DFT results

* polar orthorhombic (Pca21) ZrO2 with Ga on 6.25% of the cation sites and compensating vacancies on 1.56% of the O sites, (001) film, εxx = εyy = -3%, single SQS cell (Zr30Ga2O63), lowest unconstrained switching pathway found, 32 f.u. switched: PBEsol (remark: not checked against measurements; the path passes a structure below both polar states) ferroelectric switching barrier 26.8 meV per formula unit